monoclinic Sn2Ge2SSeTe2 (Pm), 4 + 4 superlattice | r2SCAN+rVV10 | mean distance from Ge to its 3 nearest neighbours 2.651 Å | mean distance from Sn to its 3 nearest neighbours 2.822 Å